Calculated properties

crystal	symmetry	system	functional	remark	result
Si(111):Cl, one Cl on each top Si atom, after substituting F for 2.6 Cl per nm²	-	1.15 nm² surface cell	r2SCAN+rVV10	-	average Bader charge on added F atoms coordinated to 1 Si -0.87 e; mean length of the F-Si bonds formed by added F with Si coordination number 1 1.604 Å
LaF3(0001)	-	reaction La* + CO(g) → La(CO)* at a top La atom (originally bonded to 9 F), 1.33 nm² cell	ωB97M-V//r2SCAN+rVV10	not checked against measurements	reaction energy of the ligand's uptake -0.36 eV
bixbyite diindium trioxide	Ia-3	Sb_In defect, defect charge +2, at the In position coordinated by 6 oxygen atoms at 2.18 Å	r2SCAN	such values missed their lab check, which had only other elements	initial-state In 3d core-level binding-energy shift relative to the perfect crystal, averaged over 6 atoms 3.4 Å from the defect center 0.86 eV; initial-state In 3d core-level binding-energy shift relative to the perfect crystal, averaged over 3 atoms 3.9 Å from the defect center 0.68 eV
neutral N atom interacting with a neutral Ga atom in vacuum	-	lowest electronic state found, relative to the separated-atom limit	scalar-relativistic PBE0	not checked against measurements	interatomic potential at 1.5 Å -0.315 eV; interatomic potential at 1.6 Å -1.410 eV
SiC	P63mc	Cu on Si's site at the C core of the basal 30° Shockley partial, 4H polytype, Burgers vector 1/3⟨1-100⟩, line along ⟨11-20⟩, glide plane (0001), core structure: glide set, with its core atoms paired along the line, one defect per 12.3 Å of line	r2SCAN	-	distance between Cu and its closest neighboring atom at the core, charge -1 2.01 Å; q_Löwdin(Cu) at the dislocation core, defect charge q = -1 1.05 e; lowest-energy site to core center distance (q = -1) 1.5 Å; ΔV/V (Voronoi) of its most favorable site in the clean core (q = -1) 11.6 %
amorphous Al2O3 with 7.2 OH per nm²	-	reaction MoOF4 → MoOF3* + F* at a full inhibitor layer of aniline (bound by aniline + OH* → C6H6N* + H2O; 4.5 per nm²), 1.11 nm² cell	rev-vdW-DF2//r2SCAN+rVV10	not checked against measurements; in the adsorbed product the ligand only bridges to the surface; one patch of a glass that a learned potential made; the slab has a lower form	ΔE_r for forming the adsorbed products from the non-interacting reactants 0.18 eV
alpha-ThSi2-type lanthanum disilicide	I41/amd	-	HSE06	not checked against measurements	ρ₀λ product along a (constant mean free path approximation) 13.9 ×10⁻¹⁶ Ω m²; resistivity–mean free path product for transport along c, constant-λ approximation 17.0 ×10⁻¹⁶ Ω m²; product of bulk resistivity and electron mean free path, averaged over current directions, with constant mean free path 14.8 ×10⁻¹⁶ Ω m²
ClF3/α-cristobalite SiO2(101), surface groups: 2.4 OSiMe3 nm⁻² + 2.4 OH nm⁻²	-	coverage 0.61 per nm², reacted: split into CH3Cl (with CH3 from the surface, unbound), CH3F (with CH3 from the surface, unbound) and 2 × F (on Si), 3 Cl-F bonds opened	HSE06-D3//r2SCAN+rVV10	not checked against measurements; one of several forms of this termination; other products may be lower	ΔE_ads, reactive, from the gas phase (exothermic < 0) -9.32 eV